First-principles data

We ran r²SCAN+rVV10 on Na<sub>3</sub>Lu<sub>2</sub>Cl<sub>9</sub> (space group #1) and found that its total magnetic moment per atom is 0.00 μB per atom. When CsCuMoSe<sub>4</sub> (space group #82) is calculated with r²SCAN+rVV10, the formation energy from the elements is -0.74 eV atom⁻¹.